| Crystal | Space group | Case | Functional | Result |
|---|---|---|---|---|
| quartz-type germanium dioxide | - | shear strain of +2.25% between the [1-100] and [11-20] directions | rigid-ion Morse (force field) | strain energy per atom 0.797 meV/atom; shearing stress (τ) 0.686 GPa |
| Ge13C | I-4m2 | +1% biaxial strain in the (001) plane | PET-OMAD-S (machine-learned potential) | strain energy per atom 1.469 meV/atom; mean in-plane stress σ∥ (positive = tensile) 1.125 GPa |
| Mg3O4Zn | Cmmm, #65 | +3.6% biaxial (001) strain at constant perpendicular cell length | rigid-ion Morse (force field) | strain energy per atom 28.49 meV/atom; mean in-plane stress σ∥ (positive = tensile) 12.32 GPa |
| Mg4S2Se3Zn | Imm2, #44 | +1.5% biaxial (001) strain at constant perpendicular cell length | PET-MAD-S 1.6 (machine-learned potential) | strain energy per atom 3.843 meV/atom; mean in-plane stress σ∥ (positive = tensile) 1.653 GPa |
| Cd2Hg2S5Zn | I-4m2, #119 | biaxially strained by -0.5% in the (001) plane | Stillinger-Weber (force field) | strain energy per atom 0.402 meV/atom; mean in-plane stress σ∥ (positive = tensile) -0.540 GPa |
| rock-salt CaO | Fm-3m | +5.4% shear strain between [110] and [001] | rigid-ion Morse (force field) | strain energy per atom 5.648 meV/atom; shearing stress (τ) 2.467 GPa |
| AlGa2PSb2 | P3m1, #156 | biaxially strained by -1% in the (10-10) plane | hybrid DFT (HSE06) | strain energy per atom 2.178 meV/atom; mean in-plane stress σ∥ (positive = tensile) -1.354 GPa |
| Al3AsNP | P3m1, #156 | -1% uniaxial strain parallel to [1-100] | DFT-PBEsol | strain energy per atom 0.306 meV/atom; tension-positive uniaxial stress -0.735 GPa |
| TlCoCl3 | P63/mmc | -2.4% biaxial strain in the (10-10) plane, other dimensions held | PET-OMat-S (machine-learned potential) | strain energy per atom 4.852 meV/atom; mean in-plane stress σ∥ (positive = tensile) -1.384 GPa |
| La2NaO6Ta | P21/c, #14 | -2.4% biaxial (010) strain at constant perpendicular cell length | CHGNet 0.3.0 (machine-learned potential) | strain energy per atom 10.90 meV/atom; mean in-plane stress σ∥ (positive = tensile) -5.507 GPa |
| Li3Na3Po2Te | Imm2, #44 | +0.75% uniaxial strain parallel to [001] | DFT-PBEsol | strain energy per atom 0.141 meV/atom; tension-positive uniaxial stress 0.209 GPa |
| CuKO | I4/mmm, #139 | +3% biaxial (001) strain at constant perpendicular cell length | r2SCAN+D3(BJ) | strain energy per atom 9.570 meV/atom; mean in-plane stress σ∥ (positive = tensile) 2.480 GPa |